First-principles data

Crystal  System  Functional  Remark  Result
breakdown of CC(O)O already adsorbed on ruthenium (0001) into CO2* and adsorbed C  -  harmonic transition-state theory on rev-vdW-DF2  this method missed its lab check on barriers  log10(k_1/s⁻¹), forward step, T = 200 °C 8.6; log10(k_1/s⁻¹), forward step, T = 300 °C 9.5; log10(k_1/s⁻¹), forward step, T = 400 °C 10.1; log10 of the reverse rate constant in s⁻¹ at 300 °C, per site at unit coverages 6.4
the reaction Mo((CH3)3CN)2(N(CH3)2)2* → Mo((CH3)3CN)(N(CH3)2)2* + (CH3)3CN* on Mo(110) precovered with 1.1 (CH3)3CN per nm²  1.75 nm² cell  harmonic transition-state theory on RPBE//rev-vdW-DF2  an adsorbed state may be short-lived; only an estimate, as no saddle converged; may be too fast, as any rise to the separated fragments isn't counted; the reactant is unbound in this method, so this means little  log10(k_1/s⁻¹), forward step, T = 200 °C 7.4; log10(k_1/s⁻¹), forward step, T = 300 °C 8.5; log10(k_1/s⁻¹), forward step, T = 400 °C 9.2
bond-breaking step N2H4* → NH2NH* + hydrogen adatom on rhodium (111) with a preadsorbed NH density of 4.0 nm⁻²  periodic surface cell of 1.01 square nanometres  harmonic transition-state theory on r²SCAN+rVV10//rev-vdW-DF2  the same calculation in rev-vdW-DF2 missed its lab check on clean surfaces' barriers; the slab's lower magnetic state isn't used  log10(k_1/s⁻¹), forward step, T = 200 °C 5.5; log10(k_1/s⁻¹), forward step, T = 300 °C 6.7; log10(k_1/s⁻¹), forward step, T = 400 °C 7.5; log10 of the reverse rate constant in s⁻¹ at 300 °C, per site at unit coverages 3.8
SiHCl3* → SiHCl2* + Cl* on the Si-terminated Mo5Si3(110) surface  -  harmonic transition-state theory on r²SCAN+rVV10//rev-vdW-DF2  the same calculation in rev-vdW-DF2 missed its lab check on barriers  log10(k_1/s⁻¹), forward step, T = 200 °C 7.9; log10(k_1/s⁻¹), forward step, T = 300 °C 8.6; log10(k_1/s⁻¹), forward step, T = 400 °C 9.1; log10 of the reverse rate constant in s⁻¹ at 300 °C, per site at unit coverages -8.3; common logarithm of the reaction probability per molecule striking the surface from the gas at 300 °C -4.0
the reaction Hacac* → acac* + H* on Al-terminated RuAl(100)  Hacac: acetylacetone (enol), acac: acetylacetonate  harmonic transition-state theory on r²SCAN+rVV10//rev-vdW-DF2  the same calculation in rev-vdW-DF2 missed its lab check on barriers  log10(k_1/s⁻¹), forward step, T = 200 °C 1.6; log10(k_1/s⁻¹), forward step, T = 300 °C 3.6; log10(k_1/s⁻¹), forward step, T = 400 °C 5.0; log10 of the reverse rate constant in s⁻¹ at 300 °C, per site at unit coverages 3.7; common logarithm of the reaction probability per molecule striking the surface from the gas at 300 °C 0.0
elementary step Ti(N(CH3)2)2Cl2* + AlCl3* → Ti(N(CH3)2)2Cl* + AlCl4* over the Al-terminated (110) surface of Al3Ti  -  harmonic transition-state theory on r²SCAN+rVV10//rev-vdW-DF2  the same calculation in rev-vdW-DF2 missed its lab check on barriers; further bonds break past the saddle  log₁₀(k_1/s⁻¹), forward step, per site with θ = 1 for each adsorbed reactant, T = 200 °C 5.5; log₁₀(k_1/s⁻¹), forward step, per site with θ = 1 for each adsorbed reactant, T = 300 °C 6.9; log₁₀(k_1/s⁻¹), forward step, per site with θ = 1 for each adsorbed reactant, T = 400 °C 7.8; log10 of the reverse rate constant in s⁻¹ at 300 °C, per site at unit coverages 9.9
the reaction TiCp2* + H* → Ti(Cp)* + CpH* on Si-terminated C54-TiSi2(111)  -  harmonic transition-state theory on rev-vdW-DF2  this method missed its lab check on barriers; the saddle is only one stage's, and another may be higher; DFT didn't follow the whole path  log₁₀(k_1/s⁻¹), forward step, per site with θ = 1 for each adsorbed reactant, T = 200 °C -4.0; log₁₀(k_1/s⁻¹), forward step, per site with θ = 1 for each adsorbed reactant, T = 300 °C -1.2; log₁₀(k_1/s⁻¹), forward step, per site with θ = 1 for each adsorbed reactant, T = 400 °C 0.7; log10 of the reverse rate constant in s⁻¹ at 300 °C, per site at unit coverages -5.2
cleavage of Ni(CH2CHCH2)(CH2CHCH)* into Ni(CH2CHCH2)* and CH2CHCH* on δ-Ni2Si(100) terminated by Ni (axis convention b < a < c)  -  harmonic transition-state theory on rev-vdW-DF2  this method missed its lab check on barriers; the saddle has no imaginary mode on a rigid slab  log10(k_1/s⁻¹), forward step, T = 200 °C 8.1; log10(k_1/s⁻¹), forward step, T = 300 °C 8.9; log10(k_1/s⁻¹), forward step, T = 400 °C 9.5; log10 of the reverse rate constant in s⁻¹ at 300 °C, per site at unit coverages 9.3
reaction Rh(acac)3* → Rh(acac)2* + acac* on Si-terminated MnP-type RhSi(011) (axes b < a < c) precovered with 2.5 N(CH3)2 per nm²  1.58 nm² cell, acac: acetylacetonate  harmonic transition-state theory on rev-vdW-DF2  this method missed its lab check on clean surfaces' barriers; a lower path may have been missed; may be too fast, as any rise to the separated fragments isn't counted  log10(k_1/s⁻¹), forward step, T = 200 °C -1.9; log10(k_1/s⁻¹), forward step, T = 300 °C 0.2; log10(k_1/s⁻¹), forward step, T = 400 °C 1.7
reaction (MeCp)* + O* → cyclo[C(CH2)CHCHCHCH]* + OH* on Pt(111)  -  harmonic transition-state theory on rev-vdW-DF2  this method missed its lab check on barriers; the barrier may be too low, as DFT didn't follow the whole path  log₁₀(k_1/s⁻¹), forward step, per site with θ = 1 for each adsorbed reactant, T = 200 °C 4.9; log₁₀(k_1/s⁻¹), forward step, per site with θ = 1 for each adsorbed reactant, T = 300 °C 6.3; log₁₀(k_1/s⁻¹), forward step, per site with θ = 1 for each adsorbed reactant, T = 400 °C 7.2; log10 of the reverse rate constant in s⁻¹ at 300 °C, per site at unit coverages 3.5
CH3CH(CH3)OH(a) → CH3C(CH3)OH(a) + H(a) on the Ir(111) facet  -  harmonic transition-state theory on rev-vdW-DF2  this method missed its lab check on barriers  log10(k_1/s⁻¹), forward step, T = 200 °C 6.6; log10(k_1/s⁻¹), forward step, T = 300 °C 7.8; log10(k_1/s⁻¹), forward step, T = 400 °C 8.7; log10 of the reverse rate constant in s⁻¹ at 300 °C, per site at unit coverages 6.2; common logarithm of the reaction probability per molecule striking the surface from the gas at 300 °C -1.8
AlHI* dissociation to AlH* + I* on the (110) face of the γ phase of TiAl, Al-terminated  -  harmonic transition-state theory on RPBE//rev-vdW-DF2  -  log10(k_1/s⁻¹), forward step, T = 200 °C 10.7; log10(k_1/s⁻¹), forward step, T = 300 °C 11.1; log10(k_1/s⁻¹), forward step, T = 400 °C 11.3; log10 of the reverse rate constant in s⁻¹ at 300 °C, per site at unit coverages 11.7
reaction Co(CH3C(O)CHC(CH2)O)(acac)2* → Co(acac)2* + CH3C(O)CHC(CH2)O* on Al/Co-terminated CoAl(110)  acac: acetylacetonate  harmonic transition-state theory on optB88-vdW//rev-vdW-DF2  the same calculation in rev-vdW-DF2 missed its lab check on barriers; close to its periodic image, so may depend on the cell's size; no saddle was found on the path  log10(k_1/s⁻¹), forward step, T = 200 °C 11.7; log10(k_1/s⁻¹), forward step, T = 300 °C 12.2; log10(k_1/s⁻¹), forward step, T = 400 °C 12.5; log10 of the reverse rate constant in s⁻¹ at 300 °C, per site at unit coverages 7.7
*NiF2 → *NiF + *F on the Ni/Si-terminated NiSi(111) facet  -  harmonic transition-state theory on r²SCAN+rVV10//rev-vdW-DF2  the same calculation in rev-vdW-DF2 missed its lab check on barriers; the saddle has no imaginary mode on a rigid slab; the surface itself rearranges; the barrier may be too low, as DFT didn't follow the whole path  log10(k_1/s⁻¹), forward step, T = 200 °C 10.6; log10(k_1/s⁻¹), forward step, T = 300 °C 10.9; log10(k_1/s⁻¹), forward step, T = 400 °C 11.2
SiClN(CH3)2* → N(CH3)2* + SiCl* on Si-terminated tetragonal MoSi2(112)  -  harmonic transition-state theory on r²SCAN+rVV10//rev-vdW-DF2  the same calculation in rev-vdW-DF2 missed its lab check on barriers  log10(k_1/s⁻¹), forward step, T = 200 °C 11.0; log10(k_1/s⁻¹), forward step, T = 300 °C 11.3; log10(k_1/s⁻¹), forward step, T = 400 °C 11.6
reaction Ta(Cp)* → Ta(cyclo[CCHCHCHCH])* + H* on Al-terminated Al3Ta(110)  -  harmonic transition-state theory on RPBE//rev-vdW-DF2  -  log10(k_1/s⁻¹), forward step, T = 200 °C -6.4; log10(k_1/s⁻¹), forward step, T = 300 °C -3.0; log10(k_1/s⁻¹), forward step, T = 400 °C -0.7; log10 of the reverse rate constant in s⁻¹ at 300 °C, per site at unit coverages 5.0